Br-terminated Si(100)-(2×1) (one Br per dimer atom), etch step (*Si)2(*SiBr)SiBr + H2O(g) → (*Si)2SiBr(OH) + *SiHBr (H2O breaking the Si-Si dimer bond), 1.18 nm² surface cell / r2SCAN+rVV10 (remark: not checked against measurements) / binding energy of the reactant to the surface (negative if bound) -0.19 eV / ΔE_rxn from isolated reactants to product 0.13 eV
beta-silicon nitride, point defect Fe(i), charge 0, spin 1, about S6 symmetry, nucleus: Si with 4 N at 1.73 to 1.74 Å, 3.46 Å from the atom with the most spin, mean of 6 alike / DFT-HSE06 (remark: the isotropic part lacks core polarization) / A_iso(²⁹Si) 3.88 MHz / anisotropic part b of the silicon-29 hyperfine interaction (where A∥ = a + 2b) -0.47 MHz
fluorinated anatase TiO2(001), with 4.7 terminal F per nm², etch step *TiF + *O + HF(g) + H2O(g) → *TiF-F + *O-H + H2O(g) (HF splitting its H-F bond over TiF and O, with H2O as the proton's relay), 1.28 nm² cell / transition-state theory on ωB97M-V//r2SCAN+rVV10 (remark: not checked against measurements; a barrierless path may exist; a higher saddle may lie on the way; the products lie above the transition state; the saddle covers only a later part of the step) / log10 of the first-order rate constant for the step from the initial state, in s⁻¹, at 25 °C 11.5 / log10 of the first-order rate constant for the step from the initial state, in s⁻¹, at 250 °C 11.8 / log10 of the first-order rate constant for the step from the initial state, in s⁻¹, at 600 °C 12.0
hydroxylated m-HfO2(-111) slab with 2.3 singly coordinated and 2.3 bridge-bonded OH groups per nm² of surface, surface O atom (bonded to Hf, and to Hf of the adsorbate; accepting an H bond from O; 0.1 Å above the adsorbate-free surface's top heavy atom) beside reacted Hf(NMe2)4 (split into C6H18HfN3 (on Hf and O) and C2H7N (with H from the slab, with no bond to the surface)), θ = 0.76 nm⁻² / PBEsol ΔSCF on r2SCAN+rVV10 geometries (remark: its lab check passed, but had no case like this; other products may be lower) / O 1s BE (vs. E_vac of the adsorbate-free surface, one-point calibration to experiment) 535.13 eV / O 1s core-level shift with respect to the substrate line -0.22 eV
Mo(110)-(2×1) with 0.5 ML of O in threefold hollow sites, Mo atom (in C6H6Mo; bonded to 6 C, and to O and 3 Mo of the surface) of reacted Mo(C6H6)2 (split into C6H6Mo (on Mo and O) and C6H6 (with no bond to the surface)), θ = 0.89 nm⁻² / r2SCAN+rVV10 (remark: other products may be lower) / shortest Mo-C bond distance 2.29 Å / longest Mo–C bond 2.36 Å / adsorbate–surface Mo–O bond length 2.10 Å / shortest bond length Mo-Mo (to the surface) 2.53 Å / longest bond length Mo-Mo (to the surface) 2.98 Å / height relative to the topmost heavy atom of the surface before adsorption 0.9 Å
clean Rh(111) surface, Mg atom (bonded to 6 C, and to 3 Rh of the surface) of intact adsorbed MgCp2, θ = 1.01 nm⁻² / RPBE ΔSCF on r2SCAN+rVV10 geometries (remark: its lab check passed, but had no case like this; partly dissociated, with a bond stretched by over 18%; its calibration, in a metal, may not carry over; at best metastable, as a reacted form is lower) / Fermi-referenced Mg 2p3/2 XPS binding energy calibrated to a single measured peak 49.91 eV
polar orthorhombic HfO2 (space group 29) with a cation-site Ti fraction of 25%, zero stress, one Hf24Ti8O64 special quasirandom structure (SQS) / r2SCAN+rVV10 / mean static relative permittivity at constant strain 29.9 / long-axis (a) static dielectric constant, strain-clamped 24.8 / strain-clamped static dielectric constant εbb 34.1 / static k value along the polar c axis at fixed strain 30.9
alpha-aluminum fluoride [R-3c, rhombohedral], point defect C(Al) / DFT-HSE06 (remark: a charge may not be stable; the host's gap may be too narrow; this method missed its lab check) / (0/+1) level relative to the valence band maximum 6.29 eV / (0/+1) level's depth below the conduction band minimum 4.24 eV / (-1/0) level relative to the valence band maximum 6.40 eV / (-1/0) level's depth below the conduction band minimum 4.13 eV
MgO (magnesium oxide) [Fm-3m, cubic], under (111)[-1-12] shear, all other stress components relaxed / DFT-r2SCAN (remark: on a k-mesh that may miss the band edges) / calculated energy gap Eg at a shearing strain of 0% 5.73 eV / calculated energy gap Eg at a shearing strain of 1.4% 5.70 eV / calculated energy gap Eg at a shearing strain of 3.5% 5.63 eV / calculated energy gap Eg at a shearing strain of 7% 5.49 eV / calculated energy gap Eg at a shearing strain of 10.5% 5.32 eV / calculated energy gap Eg at a shearing strain of 14% 5.12 eV
amorphous ternary oxide containing indium and gallium in a mole ratio of 2 to 1, Ga atom (bonded to 4 O; 3.52 Å from the defect) at interstitial H (charge -1; as a hydroxyl; nearest metals Ga at 2.3 Å, In at 2.6 Å, Ga at 2.7 Å, In at 3.0 Å and Ga at 3.5 Å) / DFT-r2SCAN (remark: not checked against measurements; a learned potential made the glass; it may ionize in a larger cell; metals trap two of the electrons, and in HSE06 such forms are almost never as stable as charge +1; includes a lasting rearrangement of the glass; without the cell's charged background, about 0.2 eV higher per unit of positive charge; with the core hole its sign may differ) / initial-state Ga 1s core-level shift (CLS) from the mean Ga binding energy in the defect-free film 0.10 eV / Ga 1s binding energy shift in the initial-state approximation, relative to the same atom without the defect 0.00 eV
•N≡Ga2Al center near the Si3N4 interface with polar Al0.25Ga0.75N surfaces, 0.8 Å into the Al0.25Ga0.75N from interface 2, the N face, (000-1), of Al0.25Ga0.75N against Si3N4, total charge 0, reaction: N• + H2 → N-H + H / LC-ωPBE (remark: one path at one site in one model; the released atom ends up bonded, not free; more than one step, with one saddle converged; not checked against measurements) / Ea (forward) 0.46 eV / reverse activation energy 0.85 eV
silicon-doped HfO2, antipolar orthorhombic phase (Pbca), dopant concentration 12.5% of cation sites, zero stress, one Hf28Si4O64 special quasirandom structure (SQS) / HSE06 on r2SCAN+rVV10 geometries (remark: not checked against measurements; the monoclinic phase is strongly distorted) / energy relative to the monoclinic phase 149.5 meV per formula unit
clean Ru(0001) surface, C atom (bonded to H and 2 N, and to Ru of the surface) of intact adsorbed imidazole, θ = 0.99 nm⁻² / r2SCAN on r2SCAN+rVV10 geometries / ground-state Bader charge of C 0.70 e / QTAIM charge of C in the presence of the core hole, including the hole's charge -0.40 e / adsorbate's uptake of Bader electrons in response to core ionisation (overstates the charge transfer) 0.87
amorphous InGaZnO4 surface with OH at an areal density of 6.9 nm⁻², F atom (bonded to Ga and Zn of the surface) of reacted F2 (split into F (on Ga and Zn) and F (on Ga)), θ = 0.86 nm⁻² / HSE06 ΔSCF on r2SCAN+rVV10 geometries (remark: not checked against measurements; one small patch, and a learned potential made the glass; the surface is metastable, as it has a lower form; other products may be lower) / F 1s core-level shift (CLS) from F bonded to F in the free F2 molecule -8.16 eV
Ti2N (dititanium nitride) [P4_2/mnm, tetragonal], bound F–vacancy pair, with the vacancy on the N site,, F neighboring 6 Ti, incl. N vacancy formation, μ_F from F2(g), μ_N from pure N / PBEsol on rescaled r2SCAN geometries (remark: not checked against measurements) / solution energy without ZPE correction 1.25 eV / heat of solution with the ZPE correction calculated in r2SCAN 1.28 eV
α-cristobalite SiO2(101) with 4.9 NH2 per nm², Cl atom (in Cl3Hf; bonded to Hf; one of 3 alike) of the adsorbed product of the step N-H* + HfCl4 → N-HfCl3* + HCl, coverage 0.61 per nm² / r2SCAN+rVV10 (remark: one of several forms of this termination; the surface is metastable, as it has a lower form; the product may have lower forms) / Cl–Hf bond length 2.41 Å / height relative to the topmost heavy atom of the surface before adsorption 2.4 Å